DFT results

PBEsol run on As3BiIn12P6Sb2 [No. 1] finished: In4P2AsSb–In4P2AsBi mixing energy (Cm endmembers as reference) = 0.329 meV/atom